[CCSD(T)//PBE0-D3(BJ)] gas-phase reaction SiMe3(dmp) → SiMe3 + dmp, dmp: 3-dimethylaminopropyl (remark: not checked against measurements): bond dissociation enthalpy at 298 K = 372.2 kJ/mol
[DFT (r2SCAN)] O2 as a molecular interstitial in an amorphous oxide with cation composition Ga:Zn = 1:5, site next to a void, relaxing at q = 0 to triplet O2 with one O–Zn bond of 2.46 Å and no metal bond on the other O (remark: a learned potential made the glass; not checked against measurements, and a related check on crystals missed; one site in one model; includes a lasting rearrangement of the glass): effective correlation energy U = 0.45 eV
[HSE06 on r2SCAN geometries] amorphous In-Ga-Zn oxide (In:Ga:Zn = 4:2:3), Zn atom (bonded to 4 O at 1.90 to 2.24 Å), defect-free, quenched sample 6 (remark: such values missed their lab check; a learned potential made the glass; the sign means little, as η is near 1): quadrupole coupling C_Q of ⁶⁷Zn = 31.1 MHz
[r2SCAN + a Boltzmann size-effect model] Ni5Al3 in Cmmm, (001) top surface, current in that plane and perpendicular to [110], single crystal with fully diffuse surfaces, with the a axis shorter than b (remark: not checked against measurements; its bulk resistivity comes from a calculation that missed its lab check): square-wire resistivity at 295 K (5 nm wide) = 41.2 μΩ cm, square-wire resistivity at 295 K (10 nm wide) = 27.6 μΩ cm, square-wire resistivity at 295 K (20 nm wide) = 20.7 μΩ cm
[DFT (r2SCAN)] a-In–Ga–Zn–O with cation ratio In:Ga:Zn = 10:1:1, O atom (of a hydroxyl; neighbours In at 2.24 Å (which has 5 O), In at 2.29 Å (6 O), In at 2.34 Å (6 O); H at 0.974 Å; 0.97 Å from the defect) at interstitial H (charge +1; as a hydroxyl; nearest metals In at 2.6 Å, In at 2.7 Å, In at 2.8 Å, Ga at 3.0 Å and In at 3.2 Å) (remark: not checked against measurements; a learned potential made the glass; without the cell's charged background, about 0.2 eV higher per unit of positive charge; with the core hole its sign may differ): initial-state O 1s binding-energy shift (relative to its element's mean in the defect-free film) = 1.53 eV, initial-state O 1s binding-energy shift (relative to the same atom without the defect) = 1.92 eV
[ωB97M-V without VV10//ωB97X-D3(BJ)] gaseous AlH(OiPr), name: hydrido(isopropoxo)aluminium (remark: not checked against measurements): mean static electronic polarizability = 12.2 Å³
[DFT (r2SCAN)] melt-quenched amorphous InGaZnO4 (quench rate 270 K/ps), O atom (bonded to 1 Ga and 2 Zn; 3.97 Å from the defect) at an O vacancy (charge 0; the missing O was bonded to 1 In, 1 Ga and 2 Zn; nearest metals Zn at 1.8 Å, Ga at 1.9 Å, In at 2.0 Å, Zn at 2.5 Å and Zn at 3.7 Å) (remark: such values missed their lab check; a learned potential made the glass): quadrupole coupling C_Q of ¹⁷O = 4.84 MHz, field-gradient asymmetry η = 0.61
[RPBE//rev-vdW-DF2] the reaction CH3C(CH2)(CH3)N* → CH3C(CH3)N* + CH2* on Si-terminated TaSi2(10-12) (remark: not checked against measurements; the surface itself rearranges): reaction energy (each species adsorbed separately) = 0.13 eV
[HSE06-D3(BJ)//r2SCAN+rVV10] (2×1)-reconstructed Si(100) surface with each dimer atom capped by a single F, etch step F2(g) → F (on a further Si) + F (on the site's neighbour Si), with the surface's As-Si and Si-Si parted (the first reaction of F2 near the Si-Si back bond of (*Si)2(*SiF)SiF; doped with As; As in place of a subsurface Si, two bonds from the site), 1.18 nm² slab model (remark: a state is metallic, and so sensitive to the k-mesh; its electronic state is in doubt; its k-points omit Γ, so the gap may be too wide): calculated gap of the thin slab with its surface states (before the step) = 0.00 eV
[RPBE on rescaled r2SCAN geometries] Rh in Fm-3m (remark: not checked against measurements): bulk ballistic conductance per area at 300 K (along [111]) = 2.16 ×10¹⁵ S/m²
[rev-vdW-DF2] elementary step BH* → B* + H* on F/Ir(211) (F precoverage 14.6 nm⁻²), lateral cell area: 1.09 nm² (remark: this method missed its lab check on clean surfaces' barriers; the layer rearranges into a higher form than its reference, and a lower one may exist; an adsorbed state may be short-lived; the layer has a lower arrangement that the search missed; the layer rearranges into a lower form than its reference; the products may have a lower form, or attract; the top lies below the separated reactants or products): reverse activation barrier from the separately adsorbed products = -0.44 eV
[RPBE//rev-vdW-DF2] reaction Al(C2H5)(dmap)* → Al(dmap)* + C2H5* on Al/Ni-terminated NiAl(110), dmap: 1-dimethylamino-2-propoxide: activation barrier from the adsorbed reactant = 1.19 eV
[DFT-PBEsol] wurtzite AlN with Mg on 25% of the cation sites and Ta on 12.5% of the cation sites, (0001) film at -3% biaxial strain, one quasi-random Al30Mg12Ta6N48 cell, single domain (remark: not checked against measurements): elastic constant C11 = 316 GPa, elastic constant C12 = 152 GPa, elastic constant C13 = 112 GPa, elastic constant C33 = 288 GPa, elastic constant C44 = 69 GPa
[ωB97M-V//ωB97X-D3(BJ)] gas-phase electron-impact dissociative ionization AlF2I + e⁻ → F⁺ + AlFI + 2e⁻ (remark: not checked against measurements): thermochemical threshold energy at 0 K = 23.98 eV
[r2SCAN+rVV10] one Bi atom on free-standing pristine monolayer 1H-WSe2, at the transition state for passing through: deformation energy of the sheet = 7.91 eV
[r2SCAN+rVV10] a-HfO2 with a surface OH coverage of 6.7 per nm², reaction O-H* + HfCpCl3 → O-Hf(C5H5)Cl2* + HCl (HfCpCl3 = trichloro(cyclopentadienyl)hafnium) at a full inhibitor layer of bis(dimethylamino)dimethylsilane (bound by SiMe2(NMe2)2 + H* → SiC4H12N* + C2H7N; 1.7 per nm²), slab cell with a surface area of 1.19 nm² (remark: not checked against measurements; one patch of a glass that a learned potential made): reaction energy (from the separated reactants to the separated products) = 0.88 eV
[hybrid DFT (HSE06)] RuSb in Pnma, relaxed using the r2SCAN functional, b the shortest axis and c the longest: product ρλ of resistivity and mean free path (constant mean free path, along a) = 16.6 ×10⁻¹⁶ Ω m², product ρλ of resistivity and mean free path (constant mean free path, along b) = 9.75 ×10⁻¹⁶ Ω m², product ρλ of resistivity and mean free path (constant mean free path, along c) = 15.9 ×10⁻¹⁶ Ω m², product ρλ of resistivity and mean free path (constant mean free path, from the conductivity's mean over directions) = 13.3 ×10⁻¹⁶ Ω m²
[transition-state theory on RPBE//r2SCAN+rVV10] α-cristobalite SiO2(101) with 4.9 single silanols per nm², etch step (*O)3Si(OH) + FNO(g) → (*O)3SiF + OH(NO)(g) (FNO replacing OH), 1.63 nm² cell (remark: r2SCAN+rVV10 missed its lab check on barriers; a lower path may exist): log10 of the rate of crossing the barrier in s⁻¹ (from the gas at 1 Torr, per free site, 25 °C) = -11.8, log10 of the rate of crossing the barrier in s⁻¹ (from the gas at 1 Torr, per free site, 250 °C) = -6.4, log10 of the rate of crossing the barrier in s⁻¹ (from the gas at 1 Torr, per free site, 600 °C) = -3.4, log10 of the rate constant of crossing the barrier in s⁻¹ (from the adsorbed state, 25 °C) = -1.7
[ωB97X-D3(BJ)] gaseous GeMe2(NH2)2⁺, doublet, cation of: diaminodimethylgermane: Ge-C distance (center to ligand) = 1.912 Å, Ge-N distance (center to ligand) = 1.877 Å, C-Ge-C angle = 124 degrees, C-Ge-N angle = 110 degrees, N-Ge-N angle = 84 degrees
[RPBE on rescaled rev-vdW-DF2 geometries] I in place of one N atom in the top plane of the TiN(100) surface, I displaced from the lattice site after relaxation (remark: the same calculation in rev-vdW-DF2 missed its lab check on pure metals; run without spin, though it may be magnetic; reference state: run without spin, though it may be magnetic): segregation energy (from the like site 4.3 Å deep, negative if this site is favored) = -10.74 eV
[RPBE + transition-state theory with a kT/h prefactor] AsGaIn≡As• centre near the interface of Al2O3 on As-terminated In0.5Ga0.5As(001), 1.3 Å into the In0.5Ga0.5As from interface 1, the upper As-terminated (001) face of In0.5Ga0.5As against Al2O3, total charge 0, reaction: As• + H2 → As-H + H (remark: one path at one site in one model; the released atom ends up bonded, not free; the reactants have a lower arrangement; not checked against measurements): log10 of the zero-point-corrected forward rate per second (at 125 °C) = 4.0, log10 of the zero-point-corrected forward rate per second (at 400 °C) = 7.9
[rev-vdW-DF2] reaction Ti(N(CH3)2)2* → Ti(N(CH3)2)* + N(CH3)2* on Si-terminated C54-TiSi2(111) (remark: this method puts whole depositions too far uphill): reaction energy (each species adsorbed separately) = -0.05 eV
[rev-vdW-DF2 on r2SCAN+rVV10 geometries] single Sn atom on unsupported 1H-phase WS2 monolayer with a W vacancy and three of the S atoms bonded to it also missing, cut from the upper face (remark: not checked against measurements; leaving the opening costs more): barrier to pass through the sheet from where it lands (from above) = 0.81 eV, barrier to pass through the sheet from where it lands (from below) = 0.99 eV
[TASK on r2SCAN geometries] GaN (P63mc) with Ge on 2.08% of the N sites (9.2×10²⁰ cm⁻³), periodic array of neutral dopants, at the undoped r2SCAN lattice, no spin-orbit coupling (remark: not checked against measurements; the valence band edge is ill-defined): calculated mean energy of the minority-spin impurity band in the gap (above the valence band edge) = 1.06 eV, calculated bottom of the minority-spin impurity band in the gap (above the valence band edge) = 0.83 eV, calculated top of the minority-spin impurity band in the gap (above the valence band edge) = 1.22 eV, filling of the minority-spin impurity band in the gap = 67 %, share on Ge of the minority-spin impurity band in the gap = 30 %, share on Ge's neighbors of the minority-spin impurity band in the gap = 24 %
[PBE0-D3(BJ)//ωB97X-D3(BJ)] Br⁻ + PFBr⁺ ion-pair channel of gas-phase PFBr2 under electron impact (remark: not checked against measurements): thermochemical threshold energy at 0 K = 8.22 eV
[harmonic transition-state theory on RPBE//rev-vdW-DF2] surface reaction MoO2Cl2_ads → MoO2Cl_ads + Cl_ads on Mo(110) with 7.1 × 10¹⁴ cm⁻² of preadsorbed CH3, lateral cell area: 1.12 nm² (remark: the layer rearranges into a higher form than its reference, and a lower one may exist; may be too fast, as any rise to the separated fragments isn't counted): log10 of the forward rate constant in s⁻¹ (200 °C) = 11.6, log10 of the forward rate constant in s⁻¹ (300 °C) = 11.8, log10 of the forward rate constant in s⁻¹ (400 °C) = 11.9, log10 of the reaction probability per collision from the gas (300 °C, if the layer doesn't block it) = -6.5
[PBE0-D3(BJ)//ωB97X-D3(BJ)] the gas-phase ion-pair formation e⁻ + POI2 → POI⁺ + I⁻ + e⁻ (remark: not checked against measurements): thermochemical threshold energy at 0 K = 7.61 eV
[r2SCAN+rVV10] a shorted capacitor of polar (Pca21) HfO2 (001) between Al(111) electrodes, 8 cation planes thick, fcc Al strained to fit the film, abrupt single-domain model, polarization counted from cubic fluorite (remark: not checked against measurements): lower principal strain of the electrode to fit the film (positive if tensile) = -7.3 %, higher principal strain of the electrode to fit the film (positive if tensile) = 2.7 %
[B2GP-PLYP-D3(BJ)//ωB97X-D3(BJ)] the gas-phase dissociative ionization e⁻ + c-C4H3F5 → C4H2F5⁺ (SMILES FC1[CH]C(F)(F)C1(F)F) (rearranged) + H + 2 e⁻, parent molecule: 1,1,2,2,3-pentafluorocyclobutane (remark: this method's mean absolute error is over its lab check's limit): thermochemical threshold energy at 0 K = 12.34 eV
[DFT (r2SCAN)] Sc substituting for Al at the coincidence interface of Al3Sc(111) with Si-terminated 3C-SiC(111), most stable site, one antisite atom per 1.16 nm², matched at 4:13 surface cells, rotated by 13.9°, SiC strained by 4.1% and 4.1% (remark: an idealized interface, with no sites tried inside the SiC): Voronoi volume of the Sc antisite atom = 18.0 Å³
[DFT-PBEsol] Ti in P63/mmc, Cu on Ti's site at the prismatic ⟨a⟩ edge dislocation, Burgers vector 1/3⟨11-20⟩, line along [0001], glide plane (1-100), one defect per 9.2 Å of line (remark: the same calculation in r2SCAN missed its lab check in other metals): binding energy to the dislocation (positive if they attract) = 0.57 eV
[DFT (r2SCAN)] W in Im-3m, in biaxial tension in (111), equal strains in the plane, free along its normal (remark: past the first instability in r2SCAN): distance between the W-W neighbours that the load stretches most (at 12% biaxial strain) = 3.021 Å, distance between the W-W neighbours that the load stretches most (at 14% biaxial strain) = 3.069 Å, distance between the W-W neighbours that the load stretches most (at 16% biaxial strain) = 3.118 Å, distance between the W-W neighbours that the load stretches most (at 18% biaxial strain) = 3.166 Å, distance between the W-W neighbours that the load stretches most (at 20% biaxial strain) = 3.214 Å, distance between the W-W neighbours that the load stretches most (at 22% biaxial strain) = 3.263 Å